Relaxed structures from a DFT study of Se on Te's site in Bi3SbTe6 (R-3m)

They can include metastable forms and reference structures, such as a clean host or a free molecule. Learned potentials proposed many of the starting structures, and made any amorphous part.

A periodic cell (Bi18Sb6SeTe35), relaxed in HSE06:
60
Lattice="-4.3691 -2.5225 -10.4233 8.7383 5.045 -10.4233 0 -15.1351 0" pbc="T T T"
Bi 4.362 0.041 -18.882
Sb 4.356 -7.573 -18.827
Te 2.139 1.231 -17.152
Te 4.374 -10.026 -17.142
Te 2.248 -6.333 -17.122
Te 4.366 -2.455 -17.118
Te -0.052 -5.008 -14.157
Te 4.441 2.56 -14.153
Te 0.01 -12.685 -14.146
Te 2.253 -8.784 -14.146
Te 6.5 -8.801 -14.125
Te 4.361 -5.114 -14.147
Te 2.125 -1.212 -14.147
Te 6.624 -1.225 -14.147
Bi -2.18 -11.355 -12.452
Bi 2.219 -11.344 -12.461
Bi 0.011 -7.547 -12.459
Bi 2.181 -3.775 -12.454
Bi 6.577 -3.785 -12.462
Bi 4.39 0.023 -12.457
Sb 4.385 -7.558 -12.44
Bi -2.213 -3.756 -12.401
Sb 0.018 0.011 -12.438
Bi 6.611 3.818 -12.383
Te -2.184 -13.867 -10.42
Te 0.004 -10.09 -10.422
Te 4.366 -10.086 -10.421
Te -2.179 -6.317 -10.427
Te 2.186 -6.307 -10.424
Te 6.549 -6.295 -10.421
Te 0.004 -2.524 -10.425
Te 4.368 -2.522 -10.423
Te 2.185 1.263 -10.424
Te 6.555 1.255 -10.422
Bi 6.584 -8.858 -8.457
Bi -0.02 -12.634 -8.388
Bi -2.206 -8.827 -8.394
Bi 2.19 -8.836 -8.385
Sb -0.012 -5.056 -8.408
Bi 4.36 -5.065 -8.389
Bi -2.235 -1.289 -8.447
Bi 2.154 -1.271 -8.396
Bi 6.551 -1.256 -8.387
Sb 4.357 2.513 -8.401
Te -2.254 -11.386 -6.7
Te 2.245 -11.398 -6.697
Te 4.425 -7.603 -6.691
Te 0.007 -7.498 -6.702
Te -2.127 -3.812 -6.719
Te 2.117 -3.829 -6.704
Te -0.065 -0.039 -6.691
Te 4.359 0.073 -6.702
Te 2.233 -13.841 -3.698
Te 0.007 -10.157 -3.73
Te 2.124 -6.28 -3.724
Te -0.008 -2.587 -3.704
Bi 0.011 -12.654 -1.965
Sb 0.016 -5.042 -2.019
Te -0.001 -7.568 0.001
Se -0.002 0 -0.003

A periodic cell (Bi18Sb6SeTe35, charge +2), relaxed in HSE06:
60
Lattice="-4.3691 -2.5225 -10.4233 8.7383 5.045 -10.4233 0 -15.1351 0" pbc="T T T"
Bi 4.408 0.001 -18.857
Sb 4.355 -7.527 -18.825
Te 2.238 -6.29 -17.204
Te 4.311 -2.443 -17.165
Te 2.142 1.206 -17.133
Te 4.274 -9.881 -16.916
Te 0.092 -5.191 -14.442
Te 4.384 -12.59 -14.211
Te 2.12 -1.219 -14.157
Te 0.043 -12.675 -14.123
Te 2.247 -8.823 -14.071
Te 6.504 -8.76 -14.116
Te 4.326 -5.1 -14.11
Te 6.585 -1.291 -14.115
Bi -2.171 -3.971 -12.905
Bi 2.149 -3.847 -12.599
Bi 6.515 3.739 -12.614
Sb -0.015 -15.093 -12.477
Bi 0.006 -7.583 -12.472
Bi -2.187 -11.407 -12.43
Bi 2.22 -11.342 -12.377
Sb 4.376 -7.575 -12.372
Bi 6.57 -3.81 -12.393
Bi 4.388 -0.001 -12.426
Te -2.188 -6.298 -10.47
Se -3.312 -2.5 -10.458
Te 6.562 1.289 -10.461
Te -2.157 -13.873 -10.373
Te 0.004 -10.096 -10.409
Te 4.441 -10.09 -10.405
Te 2.146 -6.287 -10.43
Te 6.579 -6.336 -10.399
Te -0.702 -2.538 -10.405
Te 4.262 -2.52 -10.434
Te 2.162 1.244 -10.398
Bi 6.525 -1.253 -8.495
Sb 4.341 -12.597 -8.449
Bi -2.21 -8.775 -8.419
Bi 2.181 -8.823 -8.43
Sb -0.087 -5.079 -8.367
Bi 4.353 -5.051 -8.449
Bi -0.009 -12.593 -8.331
Bi 6.503 -8.778 -8.231
Bi 2.145 -1.213 -8.235
Bi -2.184 -16.205 -7.945
Te -2.26 -11.32 -6.716
Te 2.262 -11.344 -6.726
Te 0.013 -7.517 -6.692
Te 2.132 -3.836 -6.7
Te 4.342 0.032 -6.714
Te 4.384 -7.565 -6.649
Te -2.167 -3.832 -6.611
Te 0.088 -15.015 -6.387
Te -0.111 -2.694 -3.949
Te 2.261 1.304 -3.82
Te -0.02 -10.165 -3.717
Te 2.124 -6.337 -3.712
Sb -0.007 -5.084 -2.068
Bi 0.129 -12.631 -1.985
Te 0.001 -7.558 -0.021

A periodic cell (Bi18Sb6SeTe35, charge -2), relaxed in HSE06:
60
Lattice="-4.3691 -2.5225 -10.4233 8.7383 5.045 -10.4233 0 -15.1351 0" pbc="T T T"
Sb 4.332 -7.579 -18.868
Bi 4.348 0.076 -18.919
Te 4.389 -10.068 -17.191
Te 2.147 1.24 -17.188
Te 2.249 -6.368 -17.144
Te 4.35 -2.484 -17.125
Te 4.391 -5.129 -14.154
Te -0.022 -5.011 -14.172
Te 0.007 -12.685 -14.14
Te 2.263 -8.804 -14.132
Te 6.521 -8.832 -14.105
Te 2.127 -1.22 -14.141
Te 6.615 -1.204 -14.133
Te 4.418 2.549 -14.135
Bi -2.19 -11.363 -12.489
Bi 0.016 -7.533 -12.484
Bi 2.173 -3.783 -12.489
Bi 6.594 -3.788 -12.485
Bi 2.208 -11.33 -12.435
Sb 4.397 -7.543 -12.426
Bi -2.24 -3.729 -12.379
Sb 0.027 0.013 -12.435
Bi 4.4 0.008 -12.435
Bi 6.592 3.806 -12.401
Te -2.189 -13.838 -10.461
Te 0.029 -2.545 -10.461
Te -0.019 -10.057 -10.435
Te 4.34 -10.067 -10.413
Te -2.179 -6.318 -10.435
Te 2.185 -6.307 -10.435
Te 6.548 -6.295 -10.436
Te 4.388 -2.557 -10.435
Te 6.559 1.225 -10.413
Te 2.184 1.26 -10.437
Bi 6.607 -8.884 -8.494
Bi -2.223 -1.284 -8.473
Bi -0.032 -12.622 -8.437
Bi -2.224 -8.825 -8.388
Bi 2.196 -8.831 -8.387
Sb -0.029 -5.07 -8.445
Bi 4.354 -5.08 -8.389
Bi 2.159 -1.284 -8.436
Bi 6.559 -1.25 -8.386
Sb 4.342 2.508 -8.433
Te -2.154 -3.78 -6.768
Te -2.245 -11.41 -6.739
Te 2.242 -11.394 -6.731
Te 4.394 -7.605 -6.703
Te -0.02 -7.482 -6.72
Te 2.105 -3.809 -6.74
Te -0.051 -0.028 -6.737
Te 4.361 0.072 -6.732
Te 0.019 -10.125 -3.75
Te 2.122 -6.246 -3.729
Te -0.021 -2.548 -3.682
Te 2.22 1.282 -3.685
Bi 0.02 -12.691 -1.955
Sb 0.036 -5.035 -2.002
Te -0.001 -7.568 -0.012
Se 0.002 0.001 -0.017

A periodic cell (Bi18Sb6SeTe35), relaxed in DD-RSH-CAM:
60
Lattice="-4.3691 -2.5225 -10.4233 8.7383 5.045 -10.4233 0 -15.1351 0" pbc="T T T"
Bi 4.359 0.033 -18.87
Sb 4.357 -7.572 -18.816
Te 4.375 -10.032 -17.115
Te 2.241 -6.329 -17.094
Te 4.365 -2.457 -17.078
Te 2.145 1.239 -17.119
Te 0.012 -12.679 -14.175
Te 2.246 -8.79 -14.174
Te 6.503 -8.804 -14.15
Te 4.362 -5.105 -14.175
Te -0.052 -5.008 -14.194
Te 2.131 -1.218 -14.173
Te 6.617 -1.232 -14.174
Te 4.438 2.563 -14.19
Bi -2.181 -11.359 -12.464
Bi 2.221 -11.347 -12.47
Sb 4.382 -7.555 -12.452
Bi 0.011 -7.542 -12.469
Bi 2.179 -3.779 -12.465
Bi 6.581 -3.789 -12.471
Sb 0.017 0.011 -12.453
Bi 4.392 0.03 -12.468
Bi -2.207 -3.759 -12.409
Bi 6.606 3.812 -12.396
Te -2.184 -13.867 -10.421
Te 0.002 -10.091 -10.423
Te 4.366 -10.086 -10.423
Te -2.178 -6.317 -10.426
Te 2.185 -6.306 -10.423
Te 6.549 -6.295 -10.423
Te 0.004 -2.525 -10.425
Te 4.369 -2.522 -10.423
Te 2.185 1.262 -10.425
Te 6.555 1.255 -10.423
Se 8.736 5.045 -10.425
Bi -0.021 -12.639 -8.379
Bi 6.578 -8.853 -8.446
Bi -2.21 -8.824 -8.383
Bi 2.193 -8.832 -8.377
Sb -0.008 -5.056 -8.396
Bi 4.36 -5.071 -8.379
Bi -2.229 -1.286 -8.439
Bi 2.15 -1.267 -8.384
Bi 6.554 -1.252 -8.377
Sb 4.358 2.513 -8.39
Te -2.247 -11.38 -6.673
Te 2.24 -11.393 -6.67
Te 4.425 -7.605 -6.653
Te 0.007 -7.506 -6.672
Te -2.131 -3.81 -6.694
Te 2.126 -3.822 -6.675
Te -0.065 -0.038 -6.654
Te 4.358 0.067 -6.67
Te 0.008 -10.154 -3.768
Te 2.128 -6.283 -3.75
Te -0.004 -2.58 -3.732
Te 2.226 1.285 -3.727
Bi 0.012 -12.646 -1.978
Sb 0.015 -5.04 -2.03
Te 0 -7.568 -0.001

A periodic cell (Bi18Sb6SeTe35, charge +2), relaxed in DD-RSH-CAM:
60
Lattice="-4.3691 -2.5225 -10.4233 8.7383 5.045 -10.4233 0 -15.1351 0" pbc="T T T"
Bi 4.405 0.005 -18.852
Sb 4.359 -7.528 -18.824
Te 2.239 -6.293 -17.183
Te 4.31 -2.441 -17.13
Te 2.144 1.205 -17.103
Te 4.28 -9.884 -16.888
Te 0.083 -5.188 -14.474
Te 0.043 -12.675 -14.152
Te 4.379 -12.592 -14.246
Te 2.121 -1.218 -14.184
Te 2.243 -8.822 -14.094
Te 6.503 -8.757 -14.144
Te 4.329 -5.097 -14.138
Te 6.581 -1.293 -14.142
Bi -2.169 -3.969 -12.904
Bi 2.139 -3.844 -12.605
Bi 6.517 3.742 -12.623
Sb -0.015 -15.094 -12.475
Bi 0.004 -7.58 -12.478
Bi -2.189 -11.408 -12.44
Bi 2.222 -11.344 -12.386
Sb 4.374 -7.572 -12.376
Bi 6.57 -3.812 -12.403
Bi 4.387 0.003 -12.436
Te -2.189 -6.299 -10.468
Se -3.313 -2.5 -10.459
Te 6.563 1.292 -10.462
Te -2.157 -13.871 -10.375
Te 0.003 -10.096 -10.408
Te 4.445 -10.09 -10.404
Te 2.145 -6.286 -10.431
Te 6.58 -6.338 -10.398
Te -0.69 -2.536 -10.402
Te 4.258 -2.519 -10.436
Te 2.161 1.242 -10.398
Bi 6.527 -1.251 -8.487
Sb 4.342 -12.6 -8.445
Bi -2.212 -8.774 -8.408
Bi 2.185 -8.819 -8.42
Sb -0.084 -5.076 -8.365
Bi 4.354 -5.055 -8.442
Bi -0.01 -12.596 -8.323
Bi 6.509 -8.78 -8.223
Bi 2.137 -1.217 -8.231
Bi -2.184 -16.207 -7.945
Te -2.258 -11.318 -6.688
Te 2.261 -11.344 -6.7
Te 0.014 -7.519 -6.661
Te 2.139 -3.837 -6.673
Te 4.348 0.03 -6.686
Te 4.384 -7.563 -6.616
Te -2.168 -3.83 -6.585
Te 0.077 -15.021 -6.363
Te -0.107 -2.691 -3.974
Te -0.022 -10.165 -3.753
Te 2.262 1.304 -3.838
Te 2.126 -6.339 -3.739
Sb -0.009 -5.084 -2.071
Bi 0.125 -12.635 -1.99
Te 0.001 -7.558 -0.022

A periodic cell (Bi18Sb6SeTe35, charge -2), relaxed in DD-RSH-CAM:
60
Lattice="-4.3691 -2.5225 -10.4233 8.7383 5.045 -10.4233 0 -15.1351 0" pbc="T T T"
Sb 4.341 -7.586 -18.853
Bi 4.328 0.106 -18.841
Te 4.385 -10.042 -17.113
Te 2.228 -6.339 -17.088
Te 4.332 -2.488 -17.02
Te 2.13 1.224 -17.032
Te -0.007 -5.003 -14.279
Te 0.009 -12.673 -14.2
Te 2.237 -8.792 -14.184
Te 6.503 -8.817 -14.183
Te 4.378 -5.096 -14.207
Te 2.14 -1.22 -14.202
Te 6.609 -1.231 -14.184
Te 4.412 2.545 -14.227
Bi -2.198 -11.351 -12.497
Bi 2.219 -11.336 -12.486
Bi 0.007 -7.514 -12.514
Bi 2.177 -3.792 -12.497
Bi 6.605 -3.804 -12.515
Bi -2.253 -3.697 -12.46
Sb 0.02 0.01 -12.468
Bi 4.399 0.021 -12.484
Sb 4.399 -7.554 -12.44
Bi 6.634 3.831 -12.416
Te -2.204 -13.869 -10.444
Te -0.015 -10.064 -10.438
Te 4.375 -10.071 -10.432
Te -2.196 -6.285 -10.433
Te 2.185 -6.306 -10.434
Te 6.566 -6.327 -10.432
Te -0.006 -2.542 -10.443
Te 4.385 -2.548 -10.435
Te 2.183 1.26 -10.439
Te 6.574 1.255 -10.432
Bi -2.271 -1.312 -8.462
Bi -0.034 -12.636 -8.389
Bi 6.624 -8.92 -8.415
Bi -2.235 -8.807 -8.354
Bi 2.192 -8.82 -8.378
Sb -0.031 -5.059 -8.431
Bi 4.363 -5.098 -8.356
Bi 2.147 -1.279 -8.386
Bi 6.568 -1.262 -8.379
Sb 4.346 2.51 -8.398
Te -2.238 -11.383 -6.685
Te 2.228 -11.396 -6.672
Te -0.005 -7.514 -6.664
Te -2.135 -3.795 -6.689
Te 2.132 -3.818 -6.684
Te -0.049 -0.027 -6.651
Te 4.357 0.061 -6.673
Te 4.382 -7.612 -6.598
Te 0.037 -10.12 -3.858
Te 2.235 -13.841 -3.837
Te 2.146 -6.273 -3.784
Te -0.017 -2.573 -3.759
Bi 0.039 -12.716 -2.034
Sb 0.028 -5.027 -2.019
Te 0.001 -7.567 -0.01
Se 0.002 0.001 -0.024
